Computed values

* Pt2LaCa (space group No. 38): DFT-r2SCAN ΔE_f -1.16 eV per atom